Rb$_3$K$_3$NiBr$_8$ (R-3m, no. 166)
functional: r²SCAN+U+rVV10
electron density of states mass: 5.3 m_e
effective density of conduction states at 300 K: 3.1e+20 per cm³
distance to the next conduction band of its spin: 0.00 eV
distance to the conduction bottom of the other spin: 1.13 eV
hole mass: 21 m_e
hole density of states mass: 10 m_e

C$_9$H$_{14}$O$_5$ (P2$_1$, no. 4)
functional: r²SCAN+rVV10
electron density of states mass: 16 m_e
effective density of conduction states at 300 K: 1.6e+21 per cm³
distance to the next conduction band: 0.00 eV
hole mass: 3.7 m_e
hole density of states mass: 12 m_e
effective density of valence states at 300 K: 1e+21 per cm³

Na$_3$PaI$_2$Cl$_6$ (C2/m, no. 12)
functional: r²SCAN+rVV10
electron density of states mass: 25 m_e
effective density of conduction states at 300 K: 3.2e+21 per cm³
distance to the next conduction band: 0.25 eV
hole mass: 15 m_e
hole density of states mass: 10 m_e
effective density of valence states at 300 K: 8.2e+20 per cm³

BaLa$_2$F$_8$ (C2/m, no. 12)
functional: r2SCAN meta-GGA
electron density of states mass: 8.1 m_e
effective density of conduction states at 300 K: 5.8e+20 per cm³
distance to the next conduction band: 0.01 eV
hole mass: 3.4 m_e
hole density of states mass: 6.1 m_e
effective density of valence states at 300 K: 3.8e+20 per cm³

CrTa$_2$O$_6$ (C2/m, no. 12)
functional: r²SCAN+U
electron density of states mass: 8.2 m_e
effective density of conduction states at 300 K: 5.9e+20 per cm³
distance to the next conduction band of its spin: 0.32 eV
hole mass: 25 m_e
hole density of states mass: 18 m_e
effective density of valence states at 300 K: 2e+21 per cm³

AgBiOSe (P4/nmm, no. 129)
functional: r2SCAN meta-GGA
electron density of states mass: 0.21 m_e
effective density of conduction states at 300 K: 2.4e+18 per cm³
distance to the next conduction band: 0.30 eV
hole mass: 0.58 m_e
hole density of states mass: 2.1 m_e
effective density of valence states at 300 K: 7.6e+19 per cm³

Na$_3$NpO$_4$(O$_2$) (P2$_1$/c, no. 14)
functional: r2SCAN meta-GGA
electron density of states mass: 40 m_e
effective density of conduction states at 300 K: 6.4e+21 per cm³
distance to the next conduction band: 0.00 eV
hole mass: 3.0 m_e
hole density of states mass: 5.2 m_e
effective density of valence states at 300 K: 2.9e+20 per cm³

InAlS$_2$ (C2/m, no. 12)
functional: r²SCAN+rVV10
electron density of states mass: 0.43 m_e
effective density of conduction states at 300 K: 7.2e+18 per cm³
distance to the next conduction band: 1.68 eV
hole mass: 0.38 m_e
hole density of states mass: 0.51 m_e
effective density of valence states at 300 K: 9.1e+18 per cm³

ZrIrBi (F-43m, no. 216)
functional: r2SCAN meta-GGA
electron density of states mass: 0.093 m_e
effective density of conduction states at 300 K: 7.1e+17 per cm³
distance to the next conduction band: 2.38 eV
hole mass: 0.55 m_e
hole density of states mass: 1.8 m_e
effective density of valence states at 300 K: 5.8e+19 per cm³

Sr$_2$AgZnF$_8$ (P-1, no. 2)
functional: r2SCAN meta-GGA
electron density of states mass: 15 m_e
effective density of conduction states at 300 K: 1.5e+21 per cm³
distance to the next conduction band of its spin: 3.22 eV
distance to the conduction bottom of the other spin: 3.18 eV
hole mass: 15 m_e
hole density of states mass: 9.7 m_e

Ba$_3$Pb$_2$(BO$_3$)$_3$Br (C222$_1$, no. 20)
functional: r2SCAN meta-GGA
electron density of states mass: 5.1 m_e
effective density of conduction states at 300 K: 2.9e+20 per cm³
distance to the next conduction band: 0.02 eV
hole mass: 1.3 m_e
hole density of states mass: 1.3 m_e
effective density of valence states at 300 K: 3.7e+19 per cm³

Fe$_5$Sb(PO$_4$)$_6$ (P1, no. 1)
functional: r²SCAN+U
electron density of states mass: 18 m_e
effective density of conduction states at 300 K: 1.9e+21 per cm³
distance to the next conduction band of its spin: 0.01 eV
distance to the conduction bottom of the other spin: 0.08 eV
hole density of states mass: 17 m_e
effective density of valence states at 300 K: 1.8e+21 per cm³

paraelectric Sn$_2$P$_2$S$_6$
functional: r2SCAN meta-GGA
electron density of states mass: 1.3 m_e
effective density of conduction states at 300 K: 3.8e+19 per cm³
distance to the next conduction band: 0.34 eV
hole mass: 0.90 m_e
hole density of states mass: 2.7 m_e
effective density of valence states at 300 K: 1.1e+20 per cm³

YBO$_3$ (Cmcm, no. 63)
functional: r2SCAN meta-GGA
electron density of states mass: 4.1 m_e
effective density of conduction states at 300 K: 2.1e+20 per cm³
distance to the next conduction band: 0.10 eV
hole mass: 2.4 m_e
hole density of states mass: 5.7 m_e
effective density of valence states at 300 K: 3.4e+20 per cm³

Fe(NH$_3$)$_3$F$_3$ (P2$_1$/c, no. 14)
functional: r²SCAN+U+rVV10
electron density of states mass: 28 m_e
effective density of conduction states at 300 K: 3.6e+21 per cm³
distance to the next conduction band of its spin: 0.00 eV
hole mass: 5.4 m_e
hole density of states mass: 6.6 m_e
effective density of valence states at 300 K: 4.2e+20 per cm³

Rb$_3$PO$_3$S (R3c, no. 161)
functional: r2SCAN meta-GGA
electron density of states mass: 0.44 m_e
effective density of conduction states at 300 K: 7.3e+18 per cm³
distance to the next conduction band: 0.95 eV
hole mass: 19 m_e
hole density of states mass: 20 m_e
effective density of valence states at 300 K: 2.2e+21 per cm³